Formula, Space group, Method, Remark, Surface band gap (semilocal DFT) [eV]
MgCdBe2Te4, Pc, a search for surface states (r²SCAN), may differ on a face or cut of like energy, 2.28
trigonal Ba2(SO4)2·H2O, "P31, no. 144", a search for surface states (r²SCAN), may differ on a face or cut of like energy, 5.73
monoclinic YTa3N6, "P21/m, no. 11", a search for surface states (r²SCAN), may differ on a face or cut of like energy, 0.48
ZnGa2SiN4, Pmn21, a search for surface states (r²SCAN), may differ on a face or cut of like energy, 2.66
monoclinic CaMg2AsP, "P2/c, no. 13", a search for surface states (r²SCAN), -, 1.71
monoclinic TlInS2, "C2/c, no. 15", a search for surface states (r²SCAN+rVV10), -, 1.78
Be4ZrN4, P2/c, a search for surface states (r²SCAN), may differ on a face or cut of like energy, 2.31
SiO(SO4), P212121, a search for surface states (r²SCAN), -, 4.03